Simulation summary

tetragonal Al<sub>3</sub>AgNi (space group I4mm, tetragonal), Al-site In (next to 4 Ag and 8 Al), 1 in every 15 substituted
functional: PBEsol
mean density of states in a window of roughly ±0.4 eV centred on E<sub>F</sub>: 0.421 states/eV per atom